When orthorhombic disilicon dinitride oxide in Cmc21, No. 36 (sinoite structure (lattice parameters c < b < a), tension along [100] under uniaxial stress) is calculated with r2SCAN, the deformation energy ΔE at 15% strain in tension is 235.6 meV per atom, the deformation energy ΔE at 17.5% strain in tension is 315.9 meV per atom, the deformation energy ΔE at 20% strain in tension is 405.6 meV per atom, the deformation energy ΔE at 22.5% strain in tension is 503.2 meV per atom, the deformation energy ΔE at 25% strain in tension is 607.8 meV per atom and the deformation energy ΔE at 27.5% strain in tension is 717.7 meV per atom. When an interstitial O at the 180° domain wall on (100) in polar orthorhombic (Pca21) HfO2 (with the tetragonal pattern reversed and the polar layers in register, charge -2, defect at (0, 0, 0.5) of the non-polar parent's cell, one defect per 51 Å² of wall, wall moving with oxygen crossing the cation plane) is calculated with HSE06 on r²SCAN+rVV10 geometries (remark: not checked against measurements), the intrinsic domain-wall motion barrier (no defect) for the same wall area is 0.097 eV. When Ti substituting for Cu at the Σ5 (310)[001] symmetric tilt grain boundary in fcc Cu (one Ti atom per 0.20 nm² of boundary, pulled along its normal at 0 K with the lateral lattice held, 40-site bicrystal 3.6 Å across at its narrowest with boundaries 12 Å apart) is calculated with PBEsol (remark: not checked against measurements; usually a few % past an instability), the maximum normal stress in a first-principles tensile test is 22.7 GPa. When the reaction [TeO(C2H3O2)(OH)4]⁻(aq) ⇌ [TeO2(C2H3O2)(OH)3]²⁻(aq) + H⁺(aq) (ligand, in any protonation state: acetate) is calculated with PBE0-D3(BJ)/SMD//B3LYP-D4 with no outer waters and a literature proton hydration energy (remark: the same calculation in ωB97M-V/SMD missed its lab check; the method's mean absolute error on like measurements is 4.1 log units), the pKa value at 25 °C is 15.4. When a Zn atom (bonded to 4 O; 3.96 Å from the defect) at an O vacancy (charge +2; the missing O was bonded to 3 In; nearest metals In at 2.2 Å, In at 2.4 Å, In at 2.7 Å, Zn at 2.9 Å and In at 3.4 Å) in amorphous In-Zn-O with In:Zn = 5:1 is calculated with r2SCAN (remark: not checked against measurements; a learned potential made the glass; without the cell's charged background, about 0.2 eV higher per unit of positive charge; with the core hole its sign may differ), the Zn 1s XPS binding energy shift (initial-state approximation) referenced to the mean of all Zn sites in the defect-free film is -0.02 eV and the Zn 1s binding energy shift in the initial-state approximation, relative to the same atom without the defect is 0.43 eV. We ran PBEsol on r²SCAN geometries on an additional strontium atom in the amorphous AlN matrix (averaged over the lowest-energy site in each cell) (remark: not checked against measurements; a learned potential made the glass; charge or spin leaves the guest in some cells; a charge between them is left out, as it didn't stay on the guest) and found that its transition level ε(+2/0) measured from the VBM is 1.69 eV. We ran LAK on r²SCAN geometries on an O atom (bonded to 1 In and 3 Zn; 3.00 Å from the defect) at interstitial H (charge +1; as a hydroxyl; nearest metals In at 2.6 Å, In at 2.6 Å, In at 2.8 Å, Zn at 2.9 Å and Zn at 3.1 Å) in amorphous In-Zn oxide (In:Zn = 1:1) (remark: such values missed their lab check; a learned potential made the glass) and found that its nuclear quadrupole coupling constant C_Q of ¹⁷O is -1.50 MHz. When oxygen vacancy near the Si2N2O/Si(001) interface (in a-Si2N2O 2.7 Å from interface 1, at a site bound to 2 Si, Fermi energy at the Si valence-band edge, against the isolated O2 molecule) is calculated with r2SCAN (remark: one site in one model; the defect moves or rebonds away from this site; not checked against measurements), the formation energy of the defect with charge q = 0 is 4.85 eV. We ran r²SCAN with HSE06 band edges on Gd on Ti's site in tetragonal BaTiO3 in P4mm (remark: the perfect host is probably unstable at 0 K; the carriers may be the host's own; a charge may not be stable; this method missed its lab check) and found that its max. stable charge state q is 1 e. When the aqueous cleavage of the Ge-O bond of GeH2(GeH3)-OH (a cluster model of germanium) by OH⁻ (3 further explicit waters, etchant at 1 mol/L, associative path) is calculated with ωB97M-V/SMD//B3LYP-D4 (remark: this method missed its lab check), the gas-phase ΔEel part of the activation Gibbs energy at 25 °C is -66.5 kJ/mol, the implicit solvation term in ΔG‡ (25 °C) is 49.1 kJ/mol, the ZPE correction to the activation free energy at 25 °C is 3.0 kJ/mol, the thermal enthalpy component of the free energy barrier at 25 °C is -2.1 kJ/mol and the entropic contribution (−TΔS‡) to the Gibbs free energy of activation at 25 °C is 57.6 kJ/mol. We ran r2SCAN on a Zn atom (bonded to 4 O; 2.15 Å from the defect) at an O vacancy (charge +2; the missing O was bonded to 2 In and 2 Zn; nearest metals Zn at 2.2 Å, Zn at 2.7 Å, In at 2.8 Å, In at 3.0 Å and Zn at 3.1 Å) in amorphous In-Zn-O with In:Zn = 1:2 (remark: not checked against measurements; a learned potential made the glass; without the cell's charged background, about 0.2 eV higher per unit of positive charge; with the core hole its sign may differ) and found that its Zn 1s XPS binding energy shift (initial-state approximation) referenced to the mean of all Zn sites in the defect-free film is 0.34 eV and its Zn 1s binding energy shift in the initial-state approximation, relative to the same atom without the defect is 0.23 eV. We ran r2SCAN on an In atom (with a share of the trapped electrons; neighbours O at 2.15, 2.20, 2.20, 2.27 and 2.37 Å; nearest metal In at 2.82 Å; 2.1 Å from the defect) at an O vacancy with one H 2.6 Å away (charge -1; as H on metal; the missing O was bonded to 4 In; the metals nearest to the vacant site are In at 1.8 Å, In at 2.1 Å, In at 2.3 Å, In at 3.0 Å and In at 3.9 Å) in amorphous In2O3 (remark: not checked against measurements; a learned potential made the glass; it may ionize in a larger cell; metals trap two of the electrons, and in HSE06 such forms are almost never as stable as charge +1; without the cell's charged background, about 0.2 eV higher per unit of positive charge; with the core hole its sign may differ) and found that its In 1s XPS binding energy shift (initial-state approximation) referenced to the mean of all In sites in the defect-free film is 0.42 eV and its In 1s binding energy shift in the initial-state approximation, relative to the same atom without the defect is 0.34 eV. When interstitial O near the interface of non-crystalline Al2O3 on β-Ga2O3(-201) (0.7 Å into the β-Ga2O3 from interface 1, bonded to 1 Al + 1 Ga + 1 O at charge +1, bonded to 3 Al at charge -2) is calculated with r2SCAN (remark: one site in one model; a metastable level in HSE06; the defect moves or rebonds away from this site; its depth differs with its charge; the same calculation in HSE06 missed its lab check), the ε(0/-1) above the β-Ga2O3 valence band maximum is 2.16 eV and the ε(-1/-2) above the β-Ga2O3 valence band maximum is 2.12 eV. When RuF4 adsorbed on Al/Ru-terminated RuAl(110) is calculated with rev-vdW-DF2 (remark: some starts fell apart, so it may be short-lived), the minimum Ru-Ru bond length between adsorbate and surface is 2.30 Å, the shortest Ru-Al distance (adsorbate Ru, surface Al) is 3.15 Å, the shortest F-Al distance (adsorbate F, surface Al) is 1.85 Å and the d_Ru–F of the adsorbed species is 2.09 Å. When Ru on Zr's site in monoclinic ZrO2 in P21/c (charge -3, spin 1/2, about C1 symmetry, nucleus: Zr with 7 O at 2.12 to 2.30 Å and 1 Ru at 2.68 Å, 2.68 Å from the atom with the most spin) is calculated with r²SCAN on HSE06 geometries (remark: this charge is never the stable one), the integrated spin magnetization in the atom's Voronoi volume is -0.026 electrons. When a Ti_Ga center in zinc-blende gallium monoarsenide (charge state q = 0, spin S = 1/2, defect density 1×10²⁰ cm⁻³) is calculated with r²SCAN + T-matrix and Boltzmann transport (remark: this method missed its lab check; leaves out scattering by the defect's spin or reorientation), the lattice thermal conductivity reduction at room temperature is 36 % and the increase in thermal resistivity at room temperature is 13 m K/kW.